DFT results

Q: What does r2SCAN meta-GGA give for Y₃Au₇Ge₄ in No. 12?
A: The per-atom electron population of the occupied Ge(4p) states is 3.2 and the occupied Ge 4p band center relative to the Fermi level is -3.56 eV.

Q: What does r2SCAN meta-GGA give for Mg₂CoN₂ in No. 12?
A: The B/G is 1.74, the longitudinal elastic wave velocity (v_l) is 6.92 km/s, the shear-wave speed c_s is 3.95 km/s, the mean sound speed is 4.39 km/s, the Debye temperature is 575 K and the amorphous limit of the lattice thermal conductivity is 1.6 W/m·K.

Task: estimate the r2SCAN meta-GGA result for LiTl3O4 in I-42m.
Answer: per-atom electron population of the occupied Tl(6s) states 1.1, occupied Tl 6s band center relative to the valence band maximum -5.57 eV, per-atom electron population of the occupied Tl(6p) states 0.8, occupied Tl 6p band center relative to the valence band maximum -3.91 eV, per-atom electron population of the occupied O(2p) states 4.9 and occupied O 2p band center relative to the valence band maximum -3.30 eV

Task: estimate the r2SCAN meta-GGA result for TaNbRhPt in Pmmm.
Answer: imaginary part of the interband dielectric function at 0.5 eV 24, imaginary part of the interband dielectric function at 0.75 eV 18, imaginary part of the interband dielectric function at 1 eV 20, imaginary part of the interband dielectric function at 1.25 eV 22, imaginary part of the interband dielectric function at 1.5 eV 26 and imaginary part of the interband dielectric function at 2 eV 36